Computed values

crystal; case; functional; remark; result
In-Zn-O in the amorphous phase (In:Zn at. ratio 1:2); O atom (bonded to 1 In and 3 Zn at 1.89 to 2.12 Å), non-defective cell, melt-quench realization 7; r2SCAN meta-GGA; "such values missed their lab check; a learned potential made the glass"; "NQCC C_Q for ¹⁷O -1.00 MHz; asymmetry ηQ of the quadrupole coupling tensor 0.74"
In-Ga-O in the amorphous phase (In:Ga at. ratio 1:5); "O atom (bonded to 2 In and 1 Ga; 2.96 Å from the defect) at an O vacancy holding one H (charge -1; as H on metal; the missing O was bonded to 1 In and 2 Ga; nearest metals Ga at 1.3 Å, Ga at 2.0 Å, In at 2.2 Å, Ga at 3.5 Å and Ga at 3.6 Å)"; HSE06 on r2SCAN geometries; "such values missed their lab check; a learned potential made the glass; metals trap two of the electrons, and in HSE06 such forms are almost never as stable as charge +1"; NQCC C_Q for ¹⁷O 5.71 MHz
Ga-Zn-O in the amorphous phase (Ga:Zn at. ratio 5:1); "O atom (bonded to 2 Ga and 1 Zn; 2.89 Å from the defect) at an O vacancy with one H 2.8 Å away (charge -1; as H on metal; the missing O was bonded to 3 Ga; the metals nearest to the vacant site are Ga at 1.5 Å, Ga at 1.6 Å, Ga at 2.3 Å, Ga at 2.9 Å and Ga at 3.1 Å)"; r2SCAN meta-GGA; "such values missed their lab check; a learned potential made the glass; metals trap two of the electrons"; "NQCC C_Q for ¹⁷O 4.67 MHz; asymmetry ηQ of the quadrupole coupling tensor 0.61"
Ga-Zn-O in the amorphous phase (Ga:Zn at. ratio 1:1); "O atom (bonded to 1 Ga and 2 Zn; 3.05 Å from the defect) at interstitial H (charge -1; as H on metal; nearest metals Zn at 1.6 Å, Zn at 1.8 Å, Ga at 3.1 Å, Ga at 3.1 Å and Zn at 3.3 Å)"; HSE06 on r2SCAN geometries; "such values missed their lab check; a learned potential made the glass; usually not the lowest form at this charge"; NQCC C_Q for ¹⁷O 5.55 MHz
Ga-Zn-O in the amorphous phase (Ga:Zn at. ratio 2:1); "O atom (bonded to 2 Ga and 1 Zn; 2.78 Å from the defect) at an O vacancy (charge 0; the missing O was bonded to 2 Ga and 1 Zn; nearest metals Ga at 1.5 Å, Ga at 1.6 Å, Zn at 3.3 Å, Ga at 3.3 Å and Ga at 3.5 Å)"; r2SCAN meta-GGA; "such values missed their lab check; a learned potential made the glass"; "NQCC C_Q for ¹⁷O 5.49 MHz; asymmetry ηQ of the quadrupole coupling tensor 0.36"
Ga-Zn-O in the amorphous phase (Ga:Zn at. ratio 1:2); "O atom (bonded to 1 Ga and 3 Zn; 2.97 Å from the defect) at an O vacancy holding one H (charge +1; as H on metal; the missing O was bonded to 1 Ga and 3 Zn; nearest metals Zn at 1.8 Å, Zn at 1.9 Å, Zn at 2.8 Å, Ga at 3.0 Å and Zn at 3.2 Å)"; HSE06 on r2SCAN geometries; "such values missed their lab check; a learned potential made the glass; includes a lasting rearrangement of the glass"; NQCC C_Q for ¹⁷O -3.84 MHz
amorphous In-Zn oxide (In:Zn = 1:5); "O atom (bonded to 4 Zn; 3.23 Å from the defect) at interstitial H (charge -1; as H on metal; nearest metals Zn at 1.6 Å, Zn at 1.7 Å, Zn at 2.9 Å, Zn at 3.2 Å and Zn at 3.2 Å)"; HSE06 on r2SCAN geometries; "such values missed their lab check; a learned potential made the glass; usually not the lowest form at this charge; includes a lasting rearrangement of the glass"; NQCC C_Q for ¹⁷O -2.43 MHz
amorphous 3:2:1 indium-gallium-zinc oxide; O atom (bonded to 1 In, 1 Ga and 1 Zn at 1.84 to 2.05 Å), non-defective cell, melt-quench realization 6; HSE06 on r2SCAN geometries; "such values missed their lab check; a learned potential made the glass"; NQCC C_Q for ¹⁷O 5.56 MHz
amorphous 5:1:6 indium-gallium-zinc oxide; "O atom (bonded to 2 In and 2 Zn; 3.03 Å from the defect) at an O vacancy holding one H (charge -1; as H on metal; the missing O was bonded to 3 In and 1 Zn; nearest metals Zn at 1.7 Å, In at 1.9 Å, In at 2.7 Å, Zn at 3.1 Å and In at 3.2 Å)"; HSE06 on r2SCAN geometries; "such values missed their lab check; a learned potential made the glass; metals trap two of the electrons, and in HSE06 such forms are almost never as stable as charge +1"; NQCC C_Q for ¹⁷O -3.04 MHz
amorphous 1:1:2 indium-gallium-zinc oxide; "O atom (bonded to 1 Ga and 2 Zn; 3.01 Å from the defect) at an O vacancy (charge +2; the missing O was bonded to 2 In and 2 Zn; nearest metals Zn at 1.8 Å, In at 2.3 Å, In at 2.3 Å, Zn at 2.8 Å and Ga at 3.3 Å)"; LAK on r2SCAN geometries; "such values missed their lab check; a learned potential made the glass; the sign means little, as η is near 1"; NQCC C_Q for ¹⁷O 3.33 MHz
In-Ga-O in the amorphous phase (In:Ga at. ratio 2:1); O atom (bonded to 3 In and 1 Ga at 1.90 to 2.56 Å), non-defective cell, melt-quench realization 3; HSE06 on r2SCAN geometries; "such values missed their lab check; a learned potential made the glass"; NQCC C_Q for ¹⁷O 3.19 MHz
amorphous 1:1:4 indium-gallium-zinc oxide; "O atom (bonded to 1 In and 3 Zn; 3.46 Å from the defect) at interstitial H (charge +1; as a hydroxyl; nearest metals Zn at 2.3 Å, Ga at 2.6 Å, Ga at 2.7 Å, In at 2.9 Å and Zn at 2.9 Å)"; r2SCAN meta-GGA; "such values missed their lab check; a learned potential made the glass; the sign means little, as η is near 1"; "NQCC C_Q for ¹⁷O -1.73 MHz; asymmetry ηQ of the quadrupole coupling tensor 0.95"
amorphous In-Zn oxide (In:Zn = 1:3); O atom (bonded to 5 Zn at 2.00 to 2.19 Å), defect-free, quenched sample 7; r2SCAN meta-GGA; "such values missed their lab check; a learned potential made the glass"; "NQCC C_Q for ¹⁷O 1.57 MHz; asymmetry ηQ of the quadrupole coupling tensor 0.84"
In-Ga-O in the amorphous phase (In:Ga at. ratio 3:1); "O atom (bonded to 4 In; 2.70 Å from the defect) at interstitial H (charge +1; as a hydroxyl; nearest metals In at 2.5 Å, In at 2.7 Å, In at 2.9 Å, In at 3.0 Å and In at 3.1 Å)"; LAK on r2SCAN geometries; "such values missed their lab check; a learned potential made the glass"; NQCC C_Q for ¹⁷O 0.96 MHz
amorphous In-Zn oxide (In:Zn = 5:1); "O atom (bonded to 3 In and 1 Zn; 3.04 Å from the defect) at an O vacancy holding one H (charge +1; as H on metal; the missing O was bonded to 3 In; nearest metals In at 2.0 Å, In at 2.0 Å, In at 2.2 Å, Zn at 3.3 Å and In at 3.6 Å)"; LAK on r2SCAN geometries; "such values missed their lab check; a learned potential made the glass"; NQCC C_Q for ¹⁷O -3.24 MHz
amorphous 1:3:6 indium-gallium-zinc oxide; "O atom (bonded to 2 Ga and 2 Zn; 3.38 Å from the defect) at an O vacancy (charge +2; the missing O was bonded to 2 Ga and 1 Zn; nearest metals Ga at 1.6 Å, Ga at 2.0 Å, Zn at 2.4 Å, Ga at 3.3 Å and Zn at 3.3 Å)"; r2SCAN meta-GGA; "such values missed their lab check; a learned potential made the glass; includes a lasting rearrangement of the glass"; "NQCC C_Q for ¹⁷O 1.63 MHz; asymmetry ηQ of the quadrupole coupling tensor 0.87"